{"compound": "Cu (copper)", "space_group": "Fm-3m, cubic", "system": "periodically ordered alloy containing 1 Rh_Cu per 16 Cu lattice sites, neutral Im-3m Cu15Rh cell", "method": "DFT (r2SCAN)", "average lattice parameter a referred to the host unit cell [Å]": 3.592}
{"compound": "Ti diffusion in the Rh bulk", "method": "DFT (PBEsol)", "remark": "the same calculation in r2SCAN missed its lab check", "relative energy of substitutional Ti, referenced to the most stable Ti state there [eV]": 0.00, "energy of substitutional Ti paired with an Rh-site vacancy, relative to the lowest-energy Ti state there [eV]": 1.97}
{"compound": "oxidation of the Ge–Si bond in Ge(SiH3)2(OH)-SiH3 (a cluster model of SiGe) by aqueous H2O2 in the presence of HF", "system": "1 mol dm⁻³ preassociated etchant, 3 further water molecules treated explicitly, oxidation in more than one elementary step", "method": "r2SCAN-D4/SMD//B3LYP-D4", "remark": "this method missed its lab check; the change with temperature is unreliable; ωB97M-V's barriers for Ge and SiGe are far above those from measured etch rates", "decadic logarithm of the Eyring–Polanyi rate per bond in s⁻¹ at 80 °C with the pre-formed etchant complex at 1 mol dm⁻³": 1.7}
{"compound": "splitting of surface-bound RhCl3 into surface-bound RhCl2 and Cl on the Al/Rh-terminated (110) face of RhAl already carrying 7.9 CH3 adsorbates per square nanometer", "system": "periodic surface cell of 1.01 square nanometres", "method": "optB88-vdW//rev-vdW-DF2", "remark": "the same calculation in rev-vdW-DF2 missed its lab check on clean surfaces' barriers; any barrier to entering the layer is left out", "apparent activation energy relative to the gas-phase reactant [eV]": -1.38}
{"compound": "Mg on Ga's site with added H near the interface of amorphous SiO2 on amorphous InGaZnO4", "system": "2.7 Å into the amorphous InGaZnO4 from interface 1", "method": "HISS", "remark": "one site in one model; not checked against measurements", "energy gain on capture of a free H atom (positive if bound) without change of the charge state +1 [eV]": 4.24, "energy gain on capture of a free H atom (positive if bound) without change of the charge state 0 [eV]": 5.17, "binding energy with respect to atomic H (positive = exothermic binding) at E_F = E_V of amorphous InGaZnO4 [eV]": 5.81, "E_b(H) at E_F = midgap of a-InGaZnO4 (vs. free H atom, E_b > 0 means bound) [eV]": 4.79, "binding energy of H relative to a free H atom (positive if bound), Fermi level at the CBM of amorphous InGaZnO4 [eV]": 3.01}
{"compound": "aqueous Ti-O scission with H3PO4 as the etching species (Ti(OH)F2-OTi(OH)3 cluster for TiO2)", "system": "3 additional explicit water molecules, 1 M etchant, pathway in which the metal first binds the incoming group", "method": "ωB97M-V/SMD//B3LYP-D4", "remark": "this method missed its lab check; includes the metal's uptake of water; the metal may hold too few waters; forms with a further bridge, which can be much lower, were left out", "electronic energy of the third intermediate relative to the separated reactants, with the bond whole and a new group other than water on the metal [kJ/mol]": -128.1, "electronic energy of the fourth transition state (Ti–O bond breaking) with respect to the isolated reactants [kJ/mol]": -93.5, "ΔE_el(separated reactants → product complex) [kJ/mol]": -100.3}
{"compound": "reaction Al(C2H5)2(EtCp)* → Al(C2H5)2* + (EtCp)* on Al-terminated NiAl(100)", "method": "harmonic transition-state theory on rev-vdW-DF2", "remark": "this method missed its lab check on barriers; an adsorbate's ring lies on the surface, and has nearly left its metal", "log10 of the rate constant of the forward reaction in s⁻¹ at 200 °C": 6.8, "log10 of the rate constant of the forward reaction in s⁻¹ at 300 °C": 8.0, "log10 of the rate constant of the forward reaction in s⁻¹ at 400 °C": 8.9}
{"compound": "diamond (Fd-3m) with Sn on 0.781% of the C sites (1.4×10²¹ cm⁻³)", "system": "periodic array of neutral dopants, at the undoped r2SCAN lattice, no spin-orbit coupling", "method": "LAK on r2SCAN geometries", "remark": "not checked against measurements", "free carriers per dopant in the host bands": 0.00}
{"compound": "hydroxyl-terminated monoclinic HfO2(-111) with 2.3 terminal and 2.3 bridged OH per nm²", "system": "band of the symmetric Si-Cl stretch of Cl bonded to Si (mixed with the Hf-O stretch of O bonded to three Hf and Si; skeletal bend at Si bonded to two Cl, two O and Si; the lower in wavenumber of 2 such; one mode per cell) at the reacting site after the step O-H* + Si2Cl6 → O-Si(SiCl3)Cl2* + HCl (SiCl3 = trichlorosilyl), slab model with a cell area of 1.3 nm²", "method": "r2SCAN+rVV10", "remark": "not checked against measurements; the product may have lower forms", "IR intensity per cell from the dynamic dipole normal to the surface [km/mol]": 12}
{"compound": "wurtzite aluminium nitride", "space_group": "P63mc, hexagonal", "system": "germanium on the aluminum site next to scandium on the aluminum site, charge 0, spin 1/2, about C1 symmetry, nucleus: Ge with 4 N at 1.89 to 1.97 Å, part of the defect and with the most spin", "method": "r2SCAN on HSE06 geometries", "remark": "this charge is never the stable one", "e²qQ/h of ⁷³Ge [MHz]": -16.4, "Voronoi atomic spin population ρ [electrons]": 0.236}
{"compound": "aqueous cleavage of the Ge-F bond of Ge(OH)3-F by F⁻", "system": "associative pathway, 3 additional explicit waters, etchant concentration 1 mol/L", "method": "ωB97M-V/C-PCM//B3LYP-D4", "remark": "this method missed its lab check", "overall free-energy barrier ΔG‡ (25 °C, largest climb from the reactants or any earlier minimum) [kJ/mol]": 33.9, "base-10 logarithm of the per-bond Eyring rate in s⁻¹ at 25 °C and an etchant concentration of 1 mol L⁻¹": 6.9}
{"compound": "a bilayer of SnSSe (S-Sn-Se from the bottom) on ZrSe2 in AbC BaC stacking", "system": "sites lettered from the bottom, anions in capitals, strained to a common lattice", "method": "rev-vdW-DF2", "remark": "not checked against measurements", "VBM energy with the top-side vacuum level set to zero [eV]": -5.559, "CB edge position vs. top vacuum level [eV]": -5.367}
{"compound": "MgO", "space_group": "Fm-3m", "system": "C on O's site, net spin 0 μB at charge +4 and 1 μB at charge +3", "method": "DFT (r2SCAN)", "remark": "it has rearranged away from the named sites; one charge is never the lowest (negative U); an unsure charge correction", "ΔQ (+4/+3) [amu^½ Å]": 4.15, "maximum atomic displacement between charge states +4 and +3 [Å]": 0.52}
{"compound": "amorphous indium gallium zinc oxide with an atomic ratio of In:Ga:Zn = 3:2:1", "system": "In atom (neighbours O at 2.07, 2.16, 2.18, 2.29, 2.30 and 2.33 Å; nearest metal In at 3.29 Å), defect-free, melt-quenched sample 6", "method": "DFT (r2SCAN)", "remark": "not checked against measurements; a learned potential made the glass", "In 1s binding energy shift in the initial-state approximation, relative to the In mean in the pristine film [eV]": -0.05}
{"compound": "amorphous indium gallium zinc oxide with an atomic ratio of In:Ga:Zn = 2:3:1", "system": "O atom (of those within 4 Å) whose 1s level changes most at an O vacancy (charge +2)", "method": "r2SCAN with a full core hole", "remark": "such values missed their lab check; a learned potential made the glass; some sites include a lasting rearrangement of the glass", "site-averaged O K-edge XANES onset energy (36 sites, 0.25 Mb cross-section criterion, 1 eV broadening, energy scale aligned with the measured ZnO peak) [eV]": 532.01, "lowest site-resolved O K-edge NEXAFS onset (36 sites, threshold of 0.25 Mb, spectra broadened by 1 eV and calibrated to the experimental peak of ZnO) [eV]": 530.45, "upper end of the range of oxygen K-edge onsets across 36 sites (defined at 0.25 Mb, 1 eV spectral broadening, energy axis calibrated with the measured ZnO peak) [eV]": 532.92, "1σ scatter of the O K-edge XAS onset over 36 sites [eV]": 0.53, "average O K-edge NEXAFS onset energy (8 sites each bonded to 2 In and 1 Ga, 0.25 Mb cross-section criterion, 1 eV broadening, aligned using the experimental ZnO peak) [eV]": 531.65, "mean O K-edge absorption onset over the 5 sites bonded to 2 In, 1 Ga and 1 Zn (cross-section threshold 0.25 Mb, 1 eV broadening, calibrated to the measured ZnO peak) [eV]": 531.86}
{"compound": "amorphous In-Zn-O with In:Zn = 1:1", "system": "O atom (bonded to 2 In and 2 Zn; 2.90 Å from the defect) at an O vacancy (charge 0; the missing O was bonded to 3 In and 1 Zn; nearest metals Zn at 1.6 Å, In at 2.0 Å, In at 2.0 Å, In at 2.9 Å and In at 3.1 Å)", "method": "DFT (r2SCAN)", "remark": "such values missed their lab check; a learned potential made the glass", "¹⁷O quadrupolar coupling constant C_Q [MHz]": 2.27, "electric-field-gradient (EFG) asymmetry η": 0.41}
{"compound": "the reaction SiHCl3* → SiHCl2* + Cl* on Si-terminated tetragonal WSi2(112) precovered with 14.5 F per nm²", "system": "1.24 nm² cell", "method": "optB88-vdW//rev-vdW-DF2", "remark": "the same calculation in rev-vdW-DF2 missed its lab check on clean surfaces' barriers; the surface itself rearranges; the layer rearranges into a lower form than its reference; the layer has a lower arrangement that the search missed; counts from the reactant's rearranged layer; the top may be too high, as its layer is in a higher form than the reactant's; may include a further rebuilding of the surface; only an estimate, as no saddle converged", "energy barrier for the surface reaction from the adsorbed initial state [eV]": 2.16}
{"compound": "H interstitial near the interfaces of HfO2 on SiO2 on Si(001)", "system": "2.8 Å on the a-SiO2 side of interface 3, the second one between SiO2 and HfO2, +1 state bonded to 1 O, -1 state bonded to 1 Hf", "method": "hybrid DFT (HSE06)", "remark": "one site in one model", "total spin magnetic moment (q = -1) [μ_B]": 0.00, "shortest bond distance from the H atom, to a neighbouring Hf, charge state -1 [Å]": 1.866, "partial charge of the hydrogen atom from intrinsic atomic orbitals, charge state -1 [e]": -0.36}
{"compound": "corundum (aluminum(III) oxide)", "system": "zinc on the aluminum site next to zinc on the aluminum site, charge +1, spin 3/2, about C1 symmetry, nucleus: O with 3 Al at 1.88 to 2.01 Å and 1 Zn at 2.08 Å, 2.78 Å from the atom with the most spin", "method": "PBEsol on HSE06 geometries", "remark": "the ground state is unsure", "Fermi contact hyperfine coupling a_iso of ¹⁷O [MHz]": -7.23, "axial component of the ¹⁷O hyperfine tensor, (A∥ − A_iso)/2 [MHz]": -13.3, "¹⁷O quadrupolar coupling constant C_Q [MHz]": -4.02, "Voronoi atomic spin population ρ [electrons]": 0.251}
{"compound": "C-type (bixbyite) Y2O3(111) without adsorbates", "system": "surface Y atom (bonded to 5 O, and to 2 O of the adsorbate; 1.1 Å below the adsorbate-free surface's top heavy atom) beside reacted acetylacetone (enol) (split into C5H7O2 (on Y) and H (on O)), areal coverage of 0.52 per square nanometer", "method": "HSE06 ΔSCF on r2SCAN+rVV10 geometries", "remark": "its lab check passed, but had no case like this; its calibration, in a metal, may not carry over; other products may be lower; less sure for a transition metal in a compound", "E_B(Y 3d5/2) (adsorbate-free surface E_vac = 0, calibrated to one experimental line) [eV]": 161.22}
{"compound": "O3* → O2* + O* on Ir(111) precovered with 7.8 CO/nm²", "system": "periodic surface cell of 1.03 square nanometres", "method": "harmonic transition-state theory on r2SCAN+rVV10//rev-vdW-DF2", "remark": "the same calculation in rev-vdW-DF2 missed its lab check on clean surfaces' barriers; the layer rearranges into a higher form than its reference, and a lower one may exist; an adsorbed state may be short-lived; it may split as it lands; no saddle, as the path falls straight to the products", "log10 of the rate constant of the forward reaction in s⁻¹ at 200 °C": 13.0, "log10 of the rate constant of the forward reaction in s⁻¹ at 300 °C": 13.1, "log10 of the rate constant of the forward reaction in s⁻¹ at 400 °C": 13.1}
{"compound": "c-diindium trioxide", "system": "cadmium on the indium site, charge 0, spin 1/2, on the In site with 6 O at a mean 2.19 Å, about C2 symmetry, nucleus: In with 6 O at 2.13 to 2.20 Å, 4.14 Å from the atom with the most spin, mean of 2 alike", "method": "hybrid DFT (HSE06)", "¹¹⁵In nuclear quadrupole coupling constant [MHz]": 154, "EFG asymmetry (V_xx − V_yy)/V_zz": 0.41, "Voronoi atomic spin population ρ [electrons]": -0.002, "spin-up minus spin-down s occupation in the atom's PAW sphere [electrons]": -0.001, "PAW-sphere p spin population of the atom [electrons]": -0.001}
{"compound": "hydrogen interstitial in the subsurface region of Mo(100)", "system": "H coverage 10.1 atoms/nm² (8 per cell), most weakly bound atom at its most stable subsurface site within 2.15 Å of the surface, the rest staying adsorbed", "method": "r2SCAN+rVV10 on rescaled rev-vdW-DF2 geometries", "remark": "the same calculation in rev-vdW-DF2 missed its lab check on pure metals", "relative energy vs. surface H [eV]": 0.88}
{"compound": "Ru_i in amorphous SnO2", "system": "ε_F = E_g/2, referenced to the VBM", "method": "HSE06 on r2SCAN geometries", "remark": "not checked against measurements; a learned potential made the glass; the cell was lower at charge +1, +2, +3 and +4, which isn't counted; charge or spin leaves the guest in some cells; an electronic state is unsure", "thermodynamically stable charge state [e]": 0.00}